Computed values

Calculations on the etch step (*O)3Si(OH) + HCl(g) → (*O)2SiCl(OH) + *OH (HCl breaking the Si-O back bond) on trimethylsilylated amorphous SiO2 (2.1 OSi(CH3)3 nm⁻², 2.1 OH nm⁻²) (surface Si with pre-reaction bonds to O of 1.61, 1.61, 1.62 and 1.65 Å, of which the 1.65 Å one breaks, lateral cell area 1.45 nm²) with HSE06-D3(BJ)//r2SCAN+rVV10 (remark: r2SCAN+rVV10 missed its lab check on barriers; one patch of a glass that a learned potential made; one site of one small amorphous model; the reference surface relaxed to a lower form) yield an activation barrier (from the adsorbed state) of 2.06 eV, a transition-state energy (relative to the separated reactants) of 1.73 eV, a reverse barrier of 0.22 eV and an overall barrier (largest rise from any state to a later one) of 2.06 eV.